DFT results

| formula | case | functional | remark | standard Gibbs energy change (ΔG°, 25 °C) [kJ/mol] |
|---|---|---|---|---|
| aqueous conversion of [Ge(OH)(H2O)3]⁺ (seesaw, singlet) to [Ge(OH)(H2O)2]⁺ (trigonal pyramidal, singlet) | balanced with H2O(l) | ωB97M-V/SMD//B3LYP-D4 with no outer waters | not checked against measurements | -7.7 |